Calculated properties

When Y interstitial in a-WN (inserted into the largest voids, then relaxed, average over sites) is calculated with RPBE on r²SCAN geometries (remark: not checked against measurements; a learned potential made the glass; the glass settled further at some sites), the insertion energy relative to bulk Y is -2.27 eV.
When an extra Ca atom in organosilicate glass (SiCOH) with one methyl group to each Si (net charge 0, mean of per-cell minimum-energy sites) is calculated with r²SCAN+rVV10 on r²SCAN geometries (remark: not checked against measurements; the glass is a bond-switching model), the insertion energy relative to bulk Ca is -0.13 eV and the solution energy with a gas-phase Ca atom as reference is -2.37 eV.
We ran PBEsol on rescaled r²SCAN geometries on I trapped at a vacancy of N in TiN [Fm-3m] (I next to 6 Ti and 12 N, including the vacancy's formation, I taken from I2 gas, removed N referred to the pure element) (remark: not checked against measurements; the small cell strains the trapped impurity, raising its energy) and found that its energy of solution ΔE_sol (ZPE not included) is 10.80 eV and its solution energy E_sol with r²SCAN ZPE is 10.84 eV.
When one CH4 molecule in amorphous SiO2 of low density (at one cell's lowest site, centred 3.25 Å from the nearest atom of the undisturbed glass, closest contact H to O 2.67 Å) is calculated with rev-vdW-DF2 on r²SCAN+rVV10 geometries (remark: not checked against measurements; the glass is a bond-switching model), the incorporation energy relative to the isolated gas species (negative if bound) is -0.24 eV.